Simulation summary

| compound | case | functional | remark | mean effective coordination number (ECoN) of Y | average Y bond length [Å] | average net Bader charge per Y atom [e] | closest Y···Y contact distance [Å] | smallest separation between yttrium and a vacant oxygen site [Å] | average change in bond vectors far from the dopants [Å] |
|---|---|---|---|---|---|---|---|---|---|
| free-standing fluorite-type CeO₂ (Fm-3m) nanosheet with (111) faces and 6 cation layers | 1×2 cell with bare faces: 2 Y substituted for Ce, 1 V_O, 102 Å² cell, dopant layer = 2nd cation layer from the surface | r2SCAN+rVV10 | not checked against measurements | 7.4 | 2.345 | 2.25 | 3.80 | 2.49 | 0.00 |